Calculations on the reaction Mo(C6H6)2 → C12H11Mo* + H* (by C-H scission) at a full inhibitor layer of butanethiol (bound by BuSH → C4H9* + S* + ½ H2; 2.7 per nm²), less one molecule per cell, on W(110) (clean surface) (slab cell with a surface area of 1.48 nm²) with rev-vdW-DF2//r2SCAN+rVV10 (remark: not checked against measurements; a spectator ligand has slipped on or left its metal; a structure isn't fully relaxed; other bonds change too; the inhibitors move aside, over an unknown barrier) yield a reaction energy to the adsorbed products, relative to the separated reactants of -2.57 eV.